DFT results

SrMoO₃(001)/PbTiO₃(001)/SrRuO₃(001) stack, listed top to bottom, with both electrodes SrO-terminated and tetragonal P4mm PbTiO₃, short-circuited, 17 cation planes thick, ending in TiO2, cubic perovskite SrRuO3 and cubic perovskite SrMoO3 strained to fit the film, abrupt single-domain model, polarized away from the top interface, at the interface that the polarization points away from by r²SCAN+rVV10 (remark: not checked against measurements) → N_contacts/A for Ti(film)–O(electrode) 6.6 per nm², shortest Ti(film)–O(electrode) distance 2.28 Å, mean interfacial bond length between film Ti and electrode O 2.28 Å, N_contacts/A for O(film)–Sr(electrode) 26.6 per nm², shortest O(film)–Sr(electrode) distance 2.54 Å, mean interfacial bond length between film O and electrode Sr 2.54 Å
m-zirconium dioxide, Rh_Zr, charge -2, spin 1/2, about C1 symmetry by r²SCAN on HSE06 geometries (remark: this charge is never the stable one) → net unpaired spin on all oxygen atoms combined 0.16 electrons, net unpaired spin on all rhodium atoms combined 0.81 electrons, net unpaired spin on all zirconium atoms combined 0.03 electrons
OH⁻ + N(CH₃)₄⁺ cleavage of the B-O bond, borosilicate glass cluster model B(OH)F-OSi(OH)₃, in water, 3 further explicit waters, etchant at 1 mol/L, its parts already together, associative path by r²SCAN-D4/SMD//B3LYP-D4 (remark: this method missed its lab check) → Gibbs energy of activation at 25 °C taken as the largest increase from the reactants or any preceding minimum 52.7 kJ mol⁻¹, log10(k_Eyring/s⁻¹) per bond at 25 °C with 1 mol/L pre-associated etchant 3.6
amorphous gallium-zinc oxide (1:5 Ga:Zn), Zn atom (bonded to 4 O; 3.60 Å from the defect) at an O vacancy (charge +2; the missing O was bonded to 4 Zn; nearest metals Zn at 2.1 Å, Zn at 2.6 Å, Zn at 2.7 Å, Zn at 2.8 Å and Zn at 3.4 Å) by r2SCAN meta-GGA (remark: not checked against measurements; a learned potential made the glass; without the cell's charged background, about 0.2 eV higher per unit of positive charge; with the core hole its sign may differ) → ΔEB(Zn 1s, initial state) with respect to the pristine-film Zn average 0.00 eV, defect-induced initial-state shift in the Zn 1s binding energy of the same atom 0.20 eV